With DFT (PBE), we obtain for CaCu5-type Cu5Sr (space group P6/mmm) (under biaxial strain of +3% in the (0001) plane) a density of states N(E) averaged over approximately E_F ± 0.2 eV of 0.427 states/eV per atom, an E_strained − E_unstrained of 9.930 meV atom⁻¹ and a mean in-plane stress σ_∥ (positive = tensile) of 3.086 GPa.